First-principles data

## Mg2SnSiAs4 (I-4)
HSE06 results
computed minimum direct band gap: 1.84 eV

## HfTi4N (C2/c)
GGA-PBEsol results
V/N: 15.4 Å³ per atom

## Ca3Au (Pm-3m)
r²SCAN results
majority-minus-minority spin polarisation of the current: 0.00 %
minimum plasma frequency over all directions: 1.93 eV
maximum plasma frequency over all directions: 1.93 eV
ρ × λ: 41.1 10⁻¹⁶ Ω m²
best-axis resistivity scaling figure of merit ρ0 × λ: 41.1 10⁻¹⁶ Ω m²
resistivity–mean free path product along the least favorable axis: 41.1 10⁻¹⁶ Ω m²

## (11-1)-oriented Ba6SnO2 surface (C2/m)
r2SCAN+rVV10 results
E_vac − EF: 2.36 eV

## TiNb3O6 (R-3)
G₀W₀@r2SCAN (with r2SCAN's spin-orbit coupling added) results
computed direct QP gap (G₀W₀+SOC): 1.38 eV
computed difference between the direct and fundamental band gaps (G0W0+SOC): 0.14 eV

## MgZn2Se3 (Imm2), temperature: 300, mass of: Mg, mass: 1.0
Boltzmann equation in r2SCAN+rVV10, with Mg's mass set to 1 results
κl,avg (300 K, BTE, r2SCAN, mass of one element modified): 13.01 W/mK
largest principal value of the r2SCAN BTE lattice thermal conductivity tensor at 300 K with the mass of one element artificially altered: 14.70 W/mK
κ_lat along the lowest-conductivity axis (T = 300 K, BTE, r²SCAN, mass of one atomic species changed): 12.04 W/mK
lattice thermal conductivity anisotropy κ_max/κ_min at 300 K with one element's mass changed (BTE, r2SCAN): 1.22
κ_lat (avg., isotopically pure, 300 K, r2SCAN-BTE, mass of one element modified): 13.66 W/mK
mean phonon Γ/ω at 300 K (r2SCAN BTE, atomic mass of one species altered): 0.84 %

## BaY2O4 (Pnma)
HSE06 results
computed minimum direct band gap: 4.84 eV

## NaBa2O (Cmme)
r2SCAN, for the best-conducting or the mean polarisation results
Epl of the lowest plasmon mode (best-conducting or average polarization): 3.09 eV

## CsBeBr3 (R3m)
r2SCAN, static, by perturbation theory results
static SHG d_max (parallel polarizations): 1.19 pm/V
static Kurtz–Perry effective NLO coefficient dKP: 0.80 pm/V

## (211)-oriented La5AgSe8 surface (I-4)
r2SCAN+rVV10 results
γ_surf: 0.74 J m⁻²

## Sc10Ge3As3 (P-62m)
phonons alone in r2SCAN, at 300 K results
electron MFP at 300 K (r²SCAN, incl. SOC correction if any): 3.9 nm
ρph(300 K): 81.38 μΩ·cm

## HgBeSe2 (I-42d)
r²SCAN results
max. principal κL (300 K, BTE, r2SCAN): 1.60 W/mK

## AuScS2 (R-3m)
r²SCAN results
bulk modulus B0: 71 GPa

## (0001)-oriented Mn2FeCr3O8 surface (R-3m)
r2SCAN+U results
remark: may be polar
γ_surf: 1.86 J m⁻²

## Mg2GaSbN4 (Pmn21)
HSE06 with spin-orbit coupling, on the junction's k-mesh results
computed SOC-included band gap of the junction's host crystal: 2.64 eV

## ScHfTi2Sb2 (I4mm)
r²SCAN results
energy width of the hyperbolic regime: 0.00 eV
chroma C*: 7
L*: 74.7
colour coordinate a*: 1
b* (yellowness/blueness): 7
minimum plasma energy over polarizations: 1.55 eV

## Y2ScTe4 (C2/m)
r²SCAN results
mass density: 5.39 g/cm³
energy above the convex hull of competing phases: 22 meV atom⁻¹
cohesive energy: 4.64 eV per atom
DOS at EF: 0.19 per eV per atom

## GdMnO3 (Pnma)
Meep, on r2SCAN+U with the gap of HSE06 results
wire-grid polarizer extinction ratio at 193 nm: 27.9 dB
transmittance of the wire-grid polariser at a wavelength of 193 nm: 26 %

## rhombohedral Sb2Te3, temperature: 300
HSE06+D3 results
κL,c (300 K, BTE, HSE06): 1.33 W/mK
experimental value: thermal conductivity = 1.6 W/(m K) (single crystal, 2.1e+20 carriers per cm³, along c, 300 K, p-type)

## Mn2Ni (Pnma)
r²SCAN results
modulus of rigidity: 58 GPa
Young's modulus: 149 GPa

## Cu2CdGeS4 (I-42m), temperature: 300
r²SCAN results
r2SCAN BTE lattice thermal conductivity along c at 300 K: 4.37 W/mK

## YSb3S6 (P21/m)
HSE06 results
computed E_gap: 1.52 eV

## ZnAl2GeN4 (Pmn21), (210) surface
r2SCAN+rVV10 results
γ_surf: 2.35 J m⁻²

## (011)-oriented Ag2HgGeTeSe3 surface (P1)
r²SCAN results
remark: perhaps lowered by a distortion
γ_surf: 0.24 J m⁻²

## α-B (R-3m)
r²SCAN results
max. principal κL (300 K, BTE, r2SCAN): 172.09 W/mK

## Hf2Hg (I4/mmm)
r²SCAN results
enthalpy of formation: -0.17 eV per atom

## (010)-oriented ZnAlSbTe surface (Pmm2)
r²SCAN results
γ_surf: 0.43 J m⁻²

## KRh2As2 (I4/mmm)
r2SCAN+rVV10 results
mass density: 6.26 g/cm³
energy above the convex hull of competing phases: -115 meV atom⁻¹
cohesive energy: 4.42 eV per atom
DOS at EF: 0.29 per eV per atom

## GaAlP2 (P-4m2)
B3LYP results
magnetization M: 0.00 μB/atom

## Zn2InSbO6 (R3)
r²SCAN results
modulus of rigidity: 74 GPa
Young's modulus: 195 GPa

## La2TeS2 (P-3m1), temperature: 300, mass of: Te, mass: 79.0
Boltzmann equation in r2SCAN+rVV10, with Te's mass set to 79 results
κl,avg (300 K, BTE, r2SCAN, mass of one element modified): 4.84 W/mK
largest principal value of the r2SCAN BTE lattice thermal conductivity tensor at 300 K with the mass of one element artificially altered: 4.88 W/mK
κ_lat along the lowest-conductivity axis (T = 300 K, BTE, r²SCAN, mass of one atomic species changed): 4.76 W/mK
lattice thermal conductivity anisotropy κ_max/κ_min at 300 K with one element's mass changed (BTE, r2SCAN): 1.03
κ_lat (avg., isotopically pure, 300 K, r2SCAN-BTE, mass of one element modified): 4.87 W/mK
mean phonon Γ/ω at 300 K (r2SCAN BTE, atomic mass of one species altered): 1.30 %

## NiAs-type AlP (P63/mmc)
r2SCAN, from the Fermi surface results
mean plasma frequency: 3.10 eV